{"compound": "rhombohedral K2Pt3HfS6", "space_group": "R-3m", "method": "r2SCAN with the gap of HSE06, with independent particles", "film k at 193 nm": 1.58, "film n at 193 nm": 2.32}
{"compound": "orthorhombic SnGeSi2", "space_group": "I212121", "system": "(010) surface plane", "method": "r²SCAN", "surface energy per unit area [J/m²]": 1.1}
{"compound": "Pd3Pt5Se8", "space_group": "Pmmm", "method": "HSE", "calculated smallest valence-to-conduction band separation at the same k-point [eV]": 0.74, "calculated band gap with SOC [eV]": 0.36, "density ρ [g/cm^3]": 9.22, "E_compound − E_competing phases [meV atom⁻¹]": 5}
{"compound": "triclinic Rb4LiSn8TeBr3Cl16", "space_group": "P1", "method": "HSEsol, of the electrons alone, at long wavelengths", "refr. index": 1.977, "linear birefringence": 0.358}